First-principles data

r²SCAN with HSE06 band edges predicts that a missing S atom in wurtz-stannite Li2CdSnS4 (2a site at (0, 0.68, 0.63)) (remark: further charges may be stable) has a free-to-bound emission linewidth at 300 K (electron capture in charge state +2) of 0.58 eV. DD-RSH-CAM predicts that a W-on-Ga substitution in β-gallia (Wyckoff position 4i (0.34, 0, 0.19)) has a free-to-bound emission linewidth at 300 K (electron capture in charge state +3) of 0.77 eV. r²SCAN with HSE06 band edges gives Zr on Y's site in YMo2SbO9 (space group C2/c) (site 4e at 0 0.67 0.25) (remark: further charges may be stable) an emission FWHM at 300 K for hole capture in charge state 0 of 0.69 eV. r²SCAN with HSE06 band edges gives S on As's site in MgAs2 (space group I4122) an emission FWHM at 300 K for hole capture in charge state 0 of 0.43 eV. r²SCAN with HSE06 band edges predicts that interstitial H in Ag2GaAlS4 (space group I-4) has an emission FWHM at 300 K for hole capture in charge state -1 of 0.50 eV. r²SCAN with HSE06 band edges predicts that Sr vacancy in SrVO2(SeO3)F (space group Pbca) has a free-to-bound emission linewidth at 300 K (electron capture in charge state -1) of 0.63 eV. r²SCAN with HSE06 band edges gives F on O's site in Hf3SnO8 (space group P2) (site 2e at 0.28 0.21 0.82) an emission FWHM at 300 K for hole capture in charge state -1 of 0.72 eV. r²SCAN with HSE06 band edges predicts that F on Se's site in CuZn2AlSe4 (space group I-42m) has an emission FWHM at 300 K for hole capture in charge state -1 of 0.36 eV.